Computed values

1. reaction Ru(CH2CHCHCH2)(PhEt)* → Ru(cyclo[C(CHCH3)CHCHCHCHCH])(CH2CHCHCH2)* + H* on Ru(0001) precovered with 1.3 PhEt per nm², 1.59 nm² cell, PhEt: ethylbenzene: harmonic transition-state theory on r²SCAN+rVV10//rev-vdW-DF2 (remark: the same calculation in rev-vdW-DF2 missed its lab check on clean surfaces' barriers; an adsorbate's ring lies on the surface, and has nearly left its metal; may be too fast, as any rise to the separated fragments isn't counted) base-10 logarithm of the forward reaction rate constant in s⁻¹ at 200 °C 9.0, base-10 logarithm of the forward reaction rate constant in s⁻¹ at 300 °C 9.6, base-10 logarithm of the forward reaction rate constant in s⁻¹ at 400 °C 10.1
2. β-SiC, substitutional indium on the carbon site, charge state +1, 2 unpaired electrons, free-carrier scattering neglected, defect concentration 1 × 10²⁰ cm⁻³: HSE06 (partly with r²SCAN force constants) + T-matrix and Boltzmann transport (remark: the same calculation in r2SCAN missed its lab check on dopants that give free carriers; leaves out scattering by the defect's spin or reorientation; may not be converged in the phonon mesh; rough, as its electronic state depends on the k-points) phonon thermal conductivity at 300 K with the defect's mass mismatch but unchanged force constants 201 W/m·K
3. amorphous oxide of Ga and Zn in the atomic ratio 1:2, O atom (bonded to 1 Ga and 3 Zn; to 2 Ga and 1 Zn without the defect; 2.58 Å from the defect) at interstitial H (charge -1; as H on metal; nearest metals Ga at 1.6 Å, Ga at 2.4 Å, Zn at 3.0 Å, Zn at 3.2 Å and Zn at 3.3 Å): DFT-r2SCAN (remark: such values missed their lab check; a learned potential made the glass; usually not the lowest form at this charge; includes a lasting rearrangement of the glass) C_Q(¹⁷O) 3.24 MHz, electric-field-gradient (EFG) asymmetry η 0.76
4. B4C [Cm], interstitial Ar: DD-RSH-CAM (remark: the carriers may be the host's own; a lower state may be missing; the guest may have taken a host atom's site; this method missed its lab check) most positive stable charge state 2 e, lowest stable defect charge state -2 e
5. gas-phase dissociative ionization e⁻ + SnMe3(O2CH) → SnMe3 + O2CH⁺ (rearranged) + 2 e⁻: CCSD(T)//ωB97X-D3(BJ) (remark: not checked against measurements) 0 K thermochemical limit for the reaction 11.87 eV
6. SnS-type SnGeSSe monolayer with Ge and S on top and Sn and Se on the bottom, energy-minimized from a polar starting model: DFT-r2SCAN (remark: not checked against measurements) E<sub>VBM</sub> − E<sub>vac</sub> (top side) -5.374 eV, E<sub>CBM</sub> − E<sub>vac</sub> (top side) -3.947 eV
7. clean (010) surface of β-Ga<sub>2</sub>O<sub>3</sub>, Br atom (bonded to 2 Ga of the surface) of reacted HBr (split into Br (on Ga) and H (on O)), surface coverage 0.73 nm⁻²: r²SCAN+rVV10 (remark: the surface is metastable, as it has a lower form; other products may be lower) distance from Br to the nearest surface Ga atom 2.41 Å, longest Br–Ga bond length to the surface 2.57 Å, height above the topmost non-hydrogen atom of the adsorbate-free surface 1.8 Å
8. ABC-type thermal ALD of Ni on Ni(111) (A = Ni(CH<sub>2</sub>CHCH<sub>2</sub>)<sub>2</sub>, B = O<sub>2</sub>, C = CH<sub>3</sub>OH), doses: 10 Pa for 2 s then 100 Pa for 10 s then 100 Pa for 10 s, with 5 s purges: a mean-field microkinetic model on rev-vdW-DF2 (worse than guessing on published processes) (remark: this model missed its lab check; may miss an oxide, with no Hubbard U; the model has no sink for the precursor's carbon, so any that stays limits growth; saturation is unsure, as dense layers rebuild the surface; rests on which adsorbates are assumed to crowd each other; the precursor may go on decomposing, so the real window may end far lower; the film may be impure; by-products leave only because the model's crowding weakens their binding) low-temperature edge of the ALD window for temperatures scanned from 50 to 400 °C 125 °C
9. a single Fe adatom on monolayer MoSe2: r²SCAN+rVV10 (remark: this method missed its lab check on barriers; assumes that the spin changes freely along the path) E<sub>a</sub> for hopping along the fast-diffusion direction 0.611 eV
10. boron diffusion in the Rh lattice: RPBE+D4 (remark: the same calculation in r2SCAN missed its lab check) interstitial B migration barrier 2.39 eV
11. TaN [Fm-3m], unsupported (111) film with a thickness of 2.92 nm, made, 23 atomic layers thick, Ta-terminated top and bottom, current in the [1-21] direction at 300 K: PBEsol + non-self-consistent spin-orbit coupling on rescaled r²SCAN geometries (remark: not checked against measurements) ballistic conductance per width G/W at -0.2 eV relative to the Fermi level 31.9 G₀/nm, ballistic conductance per width G/W at -0.1 eV relative to the Fermi level 32.1 G₀/nm, ballistic conductance per width G/W at +0.1 eV relative to the Fermi level 32.7 G₀/nm, ballistic conductance per width G/W at +0.2 eV relative to the Fermi level 34.7 G₀/nm
12. Ir(111) surface with a (2×2) overlayer of O in fcc hollows at 0.25 ML coverage, band of the scissor of CH2 bonded to two C (the lower in wavenumber of 2 such; one mode per cell) at the reacting site after the step Ru(EtCp)2 → C14H17Ru* + H* (Ru(EtCp)2 dissociates at a C-H bond of an ethyl's CH3), 1.0 nm² per periodic cell: r²SCAN+rVV10 (remark: not checked against measurements; the product may have lower forms) IR intensity per cell with the field normal to the surface 0.0 km/mol